First-principles data

compound & symmetry & method & G0W0 band narrowing at the Fermi level (r2SCAN starting point) [%] & r2SCAN+G0W0 occupied QP bandwidth [eV] & Z(E$_{F}$) from r2SCAN-based G0W0 \\
\hline
1T-LiTiSe$_{2}$ & - & G0W0@r2SCAN & 10 & 6.60 & 0.524 \\
Sr$_{5}$Nb$_{5}$O$_{17}$ & Pnnm & G0W0@r2SCAN & -8 & 0.65 & 0.602 \\
LiHf$_{4}$Te$_{8}$ & C2/m & G0W0@r2SCAN & -12 & 5.97 & 0.676 \\
Sr$_{3}$As$_{4}$O$_{12}$ & Im-3m & G0W0@r2SCAN & -6 & 15.69 & 0.707 \\
NaSn$_{4}$Se$_{8}$ & R-3m & G0W0@r2SCAN & -4 & 1.00 & 0.628 \\
InSnTe$_{2}$ & R-3m & G0W0@r2SCAN & -2 & 6.20 & 0.742 \\
cubic BaNbO$_{3}$ & - & G0W0@r2SCAN & 9 & 1.01 & 0.64 \\
Li$_{2}$CdGe & Fm-3m & G0W0@r2SCAN & 1 & 5.51 & 0.744 \\
Mo$_{3}$Se$_{4}$ & R-3 & G0W0@r2SCAN & 1 & 5.69 & 0.657 \\
Ba$_{2}$NbS$_{4}$ & I4/mmm & G0W0@r2SCAN & 1 & 6.68 & 0.617 \\
RbCd$_{4}$As$_{3}$ & R-3m & G0W0@r2SCAN & -14 & 5.62 & 0.717 \\